Computed values

When Cs4Si2As3P (Cm) is calculated with r²SCANh, the enthalpy of mixing ΔH_mix from the Ibam end members Cs2SiP2 and Cs2SiAs2 is 0.956 meV per atom.
We ran r²SCANh on Cs2SiAsP (Ima2) and found that its enthalpy of mixing ΔH_mix from the Ibam end members Cs2SiP2 and Cs2SiAs2 is 2.294 meV per atom.